Computed values

[r2SCAN+U] Li2VWO6 (P1): main component Vzz of the EFG tensor at V = 8.78 ×10²¹ V/m², electric field gradient asymmetry η at the vanadium nucleus = 0.07, size of the V NMR quadrupolar coupling CQ = 11.0 MHz, maximum vanadium nuclear quadrupole resonance (NQR) frequency = 2.36 MHz, main component Vzz of the EFG tensor at W = 34.3 ×10²¹ V/m², electric field gradient asymmetry η at the tungsten nucleus = 0.09
[DFT-r2SCAN] Th3Ni2B2C3 (I4/mmm): reflectance at 450 nm = 43 %, reflectance at 550 nm = 44 %, reflectance at 633 nm = 42 %, reflectance at 650 nm = 41 %
[DFT-r2SCAN] Mg11Cu4Zn9 (Cmmm): N_3d(EF) of Cu in states/(eV·Cu atom) = 0.047, N_3d(EF) of Zn in states/(eV·Zn atom) = 0.005
[r2SCAN+U] CaCr2O4 (Fd-3m): valence band effective density of states Nv at 300 K = 6.5e+20 per cm³, energy offset ΔE to the next same-spin valence band = 0.15 eV, ΔE to VB top of opposite spin = 1.56 eV